According to r²SCAN, the (112) surface of CuAu-ordered GaAlN2 (space group P-4m2) (ending in GaAlN2 over GaAlN2) has an E_surf of 2.28 J/m2.

At the r²SCAN with HSE06 band edges level, a strontium-for-silver substitution (SrAg) in argyrodite-type Ag7S6Ta (space group Pc) (site 2a at 0.83 0.34 0.57, in the growth that favours it most) shows a defect formation energy of the +1 charge state for EF at the valence band edge of -0.24 eV and a defect formation energy of the 0 charge state for EF at the valence band edge of 1.43 eV.

According to r²SCAN with HSE06 band edges, an oxygen vacancy defect (VO) in baghdadite (Ca3O9Si2Zr) (site 4e at 0.34 0.61 0.02) has a FWHM at 300 K of the luminescence from hole capture by a centre of charge +1 of 0.72 eV.

According to HSE06, the complex formed by a phosphorus-for-silicon substitution and a fluorine-for-oxygen substitution (PSi–FO) in sinoite (N2OSi2) (remark: the host may rearrange around F_O(0)) has a binding energy Eb (isolated defects minus complex) for F(O)[0] + P(Si)[1+] → (F(O)–P(Si))[1+] of 1.17 eV.